Computed values

With DFT (PBE), we obtain for Sb$_{7}$As (space group #160) a Hill shear modulus of 21.12 GPa, a modulus of elasticity (Hill average) of 52.58 GPa, a second-order elastic constant C$_{11}$ of 85.08 GPa, a second-order elastic constant C$_{12}$ of 24.03 GPa, a second-order elastic constant C$_{13}$ of 22.12 GPa and a second-order elastic constant C$_{33}$ of 34.05 GPa.